Computed values

When Li3CdAsSe (space group R-3m) is calculated with r²SCAN+rVV10, the mass density is 4.13 g cm⁻³, the decomposition energy (negative if stable) is 27 meV/atom and the cohesive energy (E_coh) is 2.96 eV/atom.